Simulation summary

With HSE06, we obtain for Ag1 Ni3 Sb1 Sn2(010) surface (space group Cm) (film thickness 6.2 Å) a density of states within about 0.2 eV of the Fermi level of 0.362 states/eV per atom. With r2SCAN+SOC, we obtain for Bi1 Ti2(100) surface (space group I4/mmm) (film thickness 8.1 Å) a density of states within about 0.2 eV of the Fermi level of 1.446 states/eV per atom. Calculations on Ir1 K2 O4(001) surface (space group C2/m) (film thickness 11.6 Å) with r2SCAN+D3(BJ) yield a density of states within about 0.2 eV of the Fermi level of 0.378 states/eV per atom, a spin polarisation near the Fermi level of 98.16 % and a largest spin moment on one atom of 0.402 μB. With v2-sregTM, we obtain for Ag4 Zr1(110) surface (space group I4/m) (film thickness 4.6 Å) a density of states within about 0.2 eV of the Fermi level of 0.714 states/eV per atom. Calculations on Co1 In2 Sc3(110) surface (space group P4/mmm) (film thickness 4.5 Å) with r2SCAN+rVV10 yield a density of states within about 0.2 eV of the Fermi level of 0.664 states/eV per atom, a spin polarisation near the Fermi level of -18.50 % and a largest spin moment on one atom of 1.419 μB. With HSE06, we obtain for Cr1 W1(001) surface (space group P4/nmm) (film thickness 18.0 Å) a density of states within about 0.2 eV of the Fermi level of 0.624 states/eV per atom. Calculations on CrB-type niobium monoboride(100) surface (film thickness 9.8 Å) with r2SCAN yield a density of states within about 0.2 eV of the Fermi level of 0.444 states/eV per atom. With LDA, we obtain for Cr1 Ir1 Ni1(010) surface (space group P2₁/m) (film thickness 10.4 Å) a density of states within about 0.2 eV of the Fermi level of 1.005 states/eV per atom.